a Ca3NiIn3Ge2(10-10) slab (#189) (film 12.6 angstroms in thickness) was studied in SG4, where its E_vac − E_F equals 3.11 eV.
Within r²SCAN+rVV10, a Mg dopant on a Mn site (Mg_Mn) in Ti2MnPd9 (#123) (1-in-4 replacement) is found to have a substitution energy of -0.35 eV.